Crystal & Space group & System & Method & Remark & Result \\
\hline
SbGaS2Te & No. 9 & (010) surface, 9.3 Å thick film & DFT-PBEsol & - & mean nearest-neighbor separation 2.392 Å; distance between the top and bottom atomic planes of the slab 8.080 Å; minimum nearest-neighbour distance 2.222 Å \\
ZnAuTi4C2 & No. 187 & (11-20) surface, 4.5 Å thick film & r²SCAN+SOC & - & vacuum work function 3.56 eV \\
Ti2Ni2GeSi & Pmc21 & (010) surface, 14.0 Å film & DFT-r2SCAN & - & DOS near E_F (about ±0.2 eV) 0.602 states/eV per atom \\
Co3FeMg2 & No. 166 & Ni_Co defect, substituted fraction x = 1/12 & DFT-PBEsol & - & lattice parameter along the a axis 4.806 Å; c-axis length 11.52 Å; average distance from the dopant site to its 6 nearest neighbors 2.419 Å; ΔV/V (per-atom volumes) -0.037 % \\
Zn4Cd3S4Se3 & No. 160 & neutral O_i defect, calculated in a cell of 42 atoms & LC-ωPBE & - & calculated widest band gap in the vicinity of the Fermi level 7.055 eV; calculated energy of the lowest unoccupied state relative to the highest occupied state 7.055 eV \\
B20 NiSi & No. 198 & In_Ni defect, substituted fraction x = 1/16 & mBEEF & - & DOS near E_F (about ±0.4 eV) 0.334 states/eV per atom \\
Y4PtGa3 & P1 & - & DFT-r2SCAN & - & lattice parameter along the a axis 3.965 Å; b-axis lattice constant 4.339 Å; c-axis length 11.29 Å \\
Ag3CsBr6 & No. 1 & neutral V_Br defect (site 6 of 6), calculated in a cell of 30 atoms & DFT-r2SCAN & - & average outward relaxation of the first-neighbor shell around the defect 0.357 Å; maximum change in position of a host atom 0.806 Å \\
MoPt2Si2Ge & - & (010) film, about 9 Å thick (on the ordered crystal's own axes) & DFT (LDA) & - & vacuum work function 4.43 eV \\
La2GeI2 & No. 166 & isolated sheet, 1 ML & rVV10 & - & electron band mass 0.25 m_0 \\
Ni3CoFe2 & No. 65 & - & MACE-MPA-0 (machine-learned potential) & - & lowest ω_opt(Γ) (< 0 if imaginary) 153.2 1/cm \\
PdSr2Ba6 & No. 225 & (111) surface, 21.6 Å thick film & HISS & doubtful & vacuum work function 2.33 eV \\